Q: What does r2SCAN+rVV10 give for C12H12N2O3 (P-1)?
A: The electron effective mass along an axis tilted 3 degrees from [10−1] is 13 m_0 and the electron effective mass along an axis tilted 19 degrees from [101] is 19 m_0.

Task: estimate the r2SCAN+rVV10 result for TlPbTmCl6 (P-31c).
Answer: me* in the ab plane 1.2 m_0 and electron effective mass along c 3.0 m_0

Task: estimate the r2SCAN+rVV10 result for C2H3N5O2 (P212121).
Answer: me* along a 8.5 m_0, electron effective mass along c 9.1 m_0 and b-axis electron effective mass 27 m_0

Task: estimate the r2SCAN result for Cs4Y2O4(O2) (C2/m).
Answer: out-of-plane (⊥ ab) electron effective mass m* 0.85 m_0, b-axis electron effective mass 1.0 m_0 and me* along a 2.1 m_0